- NiWN2 [P63/mmc]: DFT (r2SCAN) calculated density 11.81 g cm⁻³, decomposition energy (negative if stable) 94 meV/atom, cohesive energy Ec 5.81 eV/atom, DOS at the Fermi level 0.02 per eV per atom
- Ca4Ni2RuC5 [C2/m, #12]: DFT (r2SCAN) calculated density 3.78 g cm⁻³, decomposition energy (negative if stable) 40 meV/atom, cohesive energy Ec 5.37 eV/atom, DOS at the Fermi level 0.39 per eV per atom
- CrWF6 [Fm-3m, #225]: DFT (r2SCAN) calculated density 4.74 g cm⁻³, decomposition energy (negative if stable) 183 meV/atom, cohesive energy Ec 4.73 eV/atom
- Mn7O12 [Im-3]: r2SCAN+U calculated density 5.03 g cm⁻³, decomposition energy (negative if stable) 41 meV/atom, DOS at the Fermi level 0.22 per eV per atom
- BiTeI [P6_3mc, #186]: r2SCAN+D3 calculated density 6.60 g cm⁻³, decomposition energy (negative if stable) -30 meV/atom; vs lab value: BiTeI (P3m1): density 6.91 g/cm³
- Zn2NI [Pnma, #62]: r2SCAN+rVV10 calculated density 5.78 g cm⁻³, decomposition energy (negative if stable) -60 meV/atom, cohesive energy Ec 2.76 eV/atom
- CsMgH3 [R-3m, #166]: DFT (r2SCAN) calculated density 3.29 g cm⁻³, decomposition energy (negative if stable) 13 meV/atom, cohesive energy Ec 2.20 eV/atom
- ordered K0.5Li2.5P [R-3m, #166]: DFT (r2SCAN) calculated density 1.65 g cm⁻³, decomposition energy (negative if stable) 61 meV/atom, cohesive energy Ec 2.61 eV/atom
- MgCdS2 [P21/c]: r2SCAN+rVV10 calculated density 3.85 g cm⁻³, cohesive energy Ec 3.44 eV/atom
- Cs3Ca3H2Cl7 [P4/mmm]: r2SCAN+rVV10 calculated density 3.02 g cm⁻³, decomposition energy (negative if stable) 29 meV/atom, cohesive energy Ec 3.74 eV/atom
- Ce2Mn2Cu6Al9 [R-3m, #166]: DFT (r2SCAN) calculated density 5.66 g cm⁻³, cohesive energy Ec 4.03 eV/atom, DOS at the Fermi level 0.70 per eV per atom
- Mn2NiAs3 [R-3c, #167]: DFT (r2SCAN) calculated density 6.73 g cm⁻³, decomposition energy (negative if stable) 67 meV/atom, cohesive energy Ec 3.62 eV/atom, DOS at the Fermi level 0.55 per eV per atom
- SbBr5 [P6_3/mmc, #194]: optB86b-vdW calculated density 3.98 g cm⁻³, decomposition energy (negative if stable) 99 meV/atom
- BeGa2O4 [P2_1/m, #11], no spin: r2SCAN+U calculated density 4.49 g cm⁻³
- AgTaCl7 [Imma]: r2SCAN+rVV10 calculated density 3.67 g cm⁻³, decomposition energy (negative if stable) 204 meV/atom, cohesive energy Ec 3.39 eV/atom, DOS at the Fermi level 0.32 per eV per atom
- As2Te3 [R3c, #161]: rev-vdW-DF2 calculated density 5.38 g cm⁻³; vs lab value: As2Te3 (monoclinic, C2/m): density 6.25 g/cm³
- α-MnSe: DFT (r2SCAN) calculated density 5.58 g cm⁻³, decomposition energy (negative if stable) 40 meV/atom, cohesive energy Ec 3.78 eV/atom; vs lab value: density 5.45 g/cm³, cohesive energy 697.9 kJ/mol (α, 0 K, mass spectrometry)
- KFe2Se2 [C2/m, #12]: DFT (r2SCAN) calculated density 4.79 g cm⁻³, decomposition energy (negative if stable) 73 meV/atom, cohesive energy Ec 3.72 eV/atom, DOS at the Fermi level 0.19 per eV per atom
- Na2MgC4 [I-4m2, #119]: DFT (r2SCAN) calculated density 1.47 g cm⁻³, decomposition energy (negative if stable) 267 meV/atom
- CaNiMn2O5 [P2_1/m, #11]: DFT (r2SCAN) calculated density 5.09 g cm⁻³, decomposition energy (negative if stable) 50 meV/atom, cohesive energy Ec 5.19 eV/atom
- GdCr(NH2)6 [R-3, #148]: r2SCAN+rVV10 calculated density 3.24 g cm⁻³, decomposition energy (negative if stable) 37 meV/atom, cohesive energy Ec 3.78 eV/atom
- Pa2Ru2Sn [I4_1/amd, #141]: DFT (r2SCAN) calculated density 11.97 g cm⁻³, decomposition energy (negative if stable) -30 meV/atom, cohesive energy Ec 6.35 eV/atom, DOS at the Fermi level 0.78 per eV per atom
- Ba4BiBr5 [P2/m, #10]: r2SCAN+rVV10 calculated density 4.82 g cm⁻³, decomposition energy (negative if stable) 60 meV/atom, cohesive energy Ec 4.06 eV/atom
- ZnAs2O4 [P42/mbc]: DFT (r2SCAN) calculated density 4.64 g cm⁻³, decomposition energy (negative if stable) 20 meV/atom, cohesive energy Ec 4.04 eV/atom; vs lab value: ZnAs2O4 (leiteite, P21/c): density 4.62 g/cm³ (single crystal)